AgAu$_2$Ca$_3$In$_3$ (P$\bar{6}$2m), (10$\bar{1}$0) slab, 6.8 Å thick by r²SCAN+SOC (remark: doubtful: it includes the strain energy of another functional's geometry) => surface energy σ 0.95 J/m^2
ScHfAg4 (P4/mmm), neutral Sc vacancy, 24-atom cell by HSE => electronic density of states near the Fermi level (within about 0.4 eV) 0.425 states/eV per atom
CoSi$_4$ (I4/mmm), zinc substitutional on cobalt (ZnCo), 1/5 substitution by N12 => electronic density of states near the Fermi level (within about 0.4 eV) 0.347 states/eV per atom
delafossite AgAlO$_2$ (R$\bar{3}$m), cobalt substitutional on silver (CoAg), 1/7 substitution by r²SCAN => unit-cell parameter a 2.876 Å, unit-cell edge length c 18.21 Å, mean distance between the dopant and its 2 nearest neighbours 1.901 Å, relative change in volume per atom -1.156 %
beta-SeO2 (Pmc21), Fe substituting for Se (site 1 of 2), 6.25% Fe by r²SCAN => theoretical widest gap in the density of states around E$_F$ 1.501 eV, theoretical electronic gap between occupied and empty levels 1.501 eV
BaBiPt (P6$_3$/mmc), (11$\bar{2}$0) slab, 9.4 Å thick by r²SCAN => E$_{vac}$ − E$_F$ 3.58 eV
B$_3$RhW$_3$ (Cmcm), carbon substitutional on boron (CB) (next to 2 B), 1/18 substitution by r²SCAN => electronic density of states near the Fermi level (within about 0.4 eV) 0.380 states/eV per atom
SbSc$_2$ (P4/nmm), (101) slab, 11.0 Å thick by GGA-PBEsol => surface energy σ 1.59 J/m^2
CsPbInBrCl5 (P1) by GGA-PBEsol (remark: doubtful) => orientationally averaged effective hole mass (harmonic average) 6.695 m0
MnNNi$_2$Pt (P4/mmm), chromium substitutional on manganese (CrMn), 1/8 substitution by r²SCAN => unit-cell parameter a 3.805 Å, unit-cell edge length c 7.761 Å, mean distance between the dopant and its 2 nearest neighbours 1.968 Å, relative change in volume per atom -0.065 %
Pd$_2$Se$_3$Sn (P$\bar{3}$), neutral palladium interstitial (Pd$_\text{i}$), 36-atom host supercell, chemical potentials taken from the elemental phases by PET-OMAD-S (machine-learned potential) => E$_f$ -0.39 eV
Ir$_2$SSb$_2$Se (P2$_1$) by PET-OMAD-S (machine-learned potential) => bulk modulus B$_0$ 142 GPa
IrMgZn$_2$ (I4/mmm), rhodium substitutional on iridium (RhIr), 1/9 substitution by GGA-PBEsol => energy of substitution -0.33 eV
GeTi$_3$ (Cmcm), (010) slab, 9.1 Å thick by HSE => theoretical energy band gap 0.00 eV
Mo7Ag (C2/m), neutral Mo-on-Ag antisite, 32-atom cell, Ag-rich by r²SCAN => E$_f$ -2.48 eV
MoP$_2$ (Cmc2$_1$), lithium substitutional on molybdenum (LiMo), 1/12 substitution by SevenNet-l3i5 (machine-learned potential) => energy of substitution 1.36 eV
Cd4P7Te (P1), middle pair by r²SCAN => unit-cell parameter a 7.744 Å, unit-cell edge length b 7.568 Å, unit-cell edge length c 10.30 Å, d$_{min}$(Te–Te) 3.776 Å
Cu$_2$In$_2$SSe$_4$Zn (Cm) by r²SCAN+D4 (remark: doubtful: it includes the strain energy of another functional's geometry) => mixing enthalpy with respect to Cm Cu$_2$ZnIn$_2$Se$_5$ and Cm Cu$_2$ZnIn$_2$S$_5$ 2.584 meV per atom
AgScTe$_2$ (P$\bar{3}$m1), (11$\bar{2}$0) slab, 10.4 Å thick by r²SCAN => surface energy σ 0.50 J/m^2
C$_2$Ga$_2$MoTa$_3$ (P3m1), lithium substitutional on gallium (LiGa) (next to 6 Ga and 6 Ta), 1/8 substitution by r²SCAN => unit-cell parameter a 3.099 Å, unit-cell edge length c 13.44 Å, mean distance between the dopant and its 12 nearest neighbours 2.967 Å, relative change in volume per atom 0.069 %
delafossite CuInO2 (R-3m), Be substituting for In, 1 in 7 by r²SCAN => M$_{tot}$ per cell 1 Bohr magnetons, largest on-site spin moment 0.187 Bohr magnetons
Ag$_2$Ba$_2$F$_2$SeTe (P4mm), neutral interstitial hydrogen (H$_\text{i}$), 32-atom supercell by HSE => theoretical widest gap in the density of states around E$_F$ 1.315 eV, theoretical electronic gap between occupied and empty levels 1.315 eV, M$_{tot}$ per cell 1 Bohr magnetons, largest on-site spin moment 0.188 Bohr magnetons
LaScTl2Se4 (P2/m), Zn substituting for Tl (site 2 of 2), 1 in 8 by r²SCAN0 (remark: doubtful) => theoretical widest gap in the density of states around E$_F$ 1.605 eV
Ga6PAs3Sb2 (C222), neutral O interstitial, 24-atom cell, from the pure elements by GGA-PBEsol (remark: doubtful: it relaxed to a cell whose proportions differ from the given one's by over 8%) => E$_f$ -1.66 eV
Rh$_2$SrZn$_2$ (I4/mmm), neutral zinc on the rhodium site (ZnRh) (6-fold site), 30-atom supercell by GGA-PBEsol => electronic density of states near the Fermi level (within about 0.4 eV) 0.578 states/eV per atom
Al$_2$Ga$_5$Sb$_7$ (P1), neutral antimony monovacancy (VSb) (site 1 of 4), 28-atom host supercell, chemical potentials taken from the elemental phases by SevenNet-0+D3(BJ) (machine-learned potential) => E$_f$ 2.19 eV
O$_4$PuSr (R$\bar{3}$m), neutral oxygen monovacancy (VO) (10-fold site), 24-atom supercell by HSE => M$_{tot}$ per cell 10 Bohr magnetons, largest on-site spin moment 2.674 Bohr magnetons
IrS2 (Pa-3) by r²SCAN => electronic density of states near the Fermi level (within about 0.4 eV) 0.654 states/eV per atom
BeCu2SiTe4 (I-42m) by r²SCAN => unit-cell parameter a 5.815 Å, unit-cell edge length c 11.88 Å
LiInI$_{4}$O$_{12}$, substitutional Ti on the I site (site 2 of 2) in a sheet, 1 in every 8 substituted by HISS (remark: doubtful) => CBM depth below vacuum 4.29 eV
palmierite-type O$_8$Sr$_3$V$_2$, titanium substitutional on vanadium (Ti$_\text{V}$), 1/4 substitution by GGA-PBEsol => M$_{tot}$ per cell 1 Bohr magnetons, largest on-site spin moment 0.208 Bohr magnetons
Ni$_7$W (P$\bar{6}$m2), neutral nickel monovacancy (VNi) (site 1 of 3), supercell of 24 atoms, under tungsten-rich conditions by r²SCAN => E$_f$ 1.35 eV